Computed values

Formula  Space group  System  Method  Remark  Result
amorphous SiO2 with 4.1 OH per nm²  -  (ethylcyclopentadienyl)(pyrrolyl)ruthenium adsorbed on a full inhibitor layer of acetic acid (bound by AcOH + OH* → C2H3O2* + H2O; 3.4 per nm²), 1.45 nm² cell  r2SCAN+rVV10  one patch of a glass that a learned potential made; the slab has a lower form  shortest distance from the molecule's N to an inhibitor's H 2.40 Å; precursor Ru height relative to the top of the undisturbed layer (highest heavy atom) 0.1 Å; adsorbate net charge from Bader analysis 0.03 e
gas-phase reaction NH3 + Si(OH)3(Si(OH)3) → SiH(OH)3 + Si(OH)3(NH2)  -  second reactant: a molecular model of an oxygen vacancy, which is an Si-Si bond; surface modeled: silica  r2SCAN-D4 on a saddle from the learned potential OrbMol-v2  not checked against measurements; DFT didn't confirm this saddle  electronic energy of the transition structure in step 2 of the 2-step singlet mechanism referenced to the isolated reactants 43.5 kJ/mol
aqueous reaction with reactants Si(NH2)(SiH3)2(NHSiH3) and H2O and products SiH3(NH2) and Si(OH)(NH2)(SiH3)2  -  undissociated species, c = 1 mol/L, pure H2O as implicit solvent only  ωB97M-V/C-PCM//B3LYP-D4  checked against only a few measurements  ΔG_rxn at 25 °C -40.4 kJ/mol
Ti-doped tetragonal HfO2 (P42/nmc) with 12.5% of the cation sites substituted  -  fully relaxed, single Hf28Ti4O64 SQS  LDA  not checked against measurements; the tetragonal cell is distorted, and is tetragonal only on average  smallest pseudocubic lattice constant 4.983 Å; second-longest pseudocubic lattice parameter 4.997 Å; longest pseudocubic lattice constant 5.126 Å
adsorbate-free Ru(0001)  -  C atom (in C10H9Ru; bonded to H, 2 C and Ru, and to Ru of the surface; one of 2 alike) of the adsorbed product of the step RuCp2 → C10H9Ru* + H* (RuCp2 dissociates at a C-H bond of a ring), coverage = 0.99/nm2  RPBE ΔSCF on r2SCAN+rVV10 geometries  its lab check passed, but had no case like this; the product may have lower forms  C 1s core-level binding energy relative to EF (calibrated against one experimental peak) 284.51 eV
SiF4 adsorbed on bare Mo(110)  -  coverage 0.89 per nm², reacted: split into SiF3 (on Mo) and F (on Mo), 1 Si-F bond opened  rev-vdW-DF2  the same calculation in r2SCAN+rVV10 missed its lab check; other products may be lower  energy of reactive adsorption from the gas phase, negative for exothermic adsorption -1.20 eV
Σ37 (610)[001] symmetric tilt grain boundary in fcc Al  -  -  GGA-PBEsol  the same calculation in r2SCAN missed its lab check  σGB (grain boundary energy) 0.561 J m⁻²
AuCu3-type LaPd3  -  -  RPBE + Boltzmann transport with electron-phonon scattering  the same calculation in r2SCAN missed its lab check  resistivity due to electron-phonon scattering at 295 K 8.17 μΩ cm; carrier mean free path of the electrons at 295 K, as the ρλ product over the electron-phonon resistivity 23.8 nm
tetragonal SrTiO3  I4/mcm  missing Ti atom, charge -3, spin 1/2, about C1 symmetry, nucleus: O with 1 Ti at 1.94 Å and 4 Sr at 2.44 to 3.05 Å, with the most spin  r2SCAN on HSE06 geometries  this charge is never the stable one; some of the distortion may be the host's own  CQ(¹⁷O) -11.6 MHz; integrated spin magnetization in the atom's Voronoi volume 0.663 electrons
free-standing ZrO2 slab (parent phase: polar orthorhombic Pca21, orientation: (011), cation layers: 8)  -  polar along c, each face carrying 3 H2O per 38 Å² cell, with 1 H⁺ fewer on the positive face and 1 more on the negative face  r2SCAN+rVV10  not checked against measurements  in-plane surface stress τ in the direction of the 5.27 Å cell vector (positive in tension) -0.42 N/m; surface stress perpendicular to the 5.27 Å cell edge (tensile positive) 1.08 N/m; shear surface stress abs(f12) (axis 1 along the 5.27 Å lattice vector) 0.04 N/m
reaction Ni(CH2CHCH2)(Cp)* → Ni(cyclo[CCHCHCHCH])(CH2CHCH2)* + H* on Al/Ni-terminated NiAl(110) precovered with 3.2 I per nm²  -  surface cell area 0.94 nm²  rev-vdW-DF2  this method missed its lab check on clean surfaces' barriers; the layer rearranges into a higher form than its reference, and a lower one may exist  reverse activation energy relative to the separately adsorbed products 1.41 eV
Al(N(CH3)2)F* dissociation to AlF* + N(CH3)2* on γ-TiAl(110) (Al-terminated)  -  -  rev-vdW-DF2  this method missed its lab check  Ea from the adsorbed reactant 0.89 eV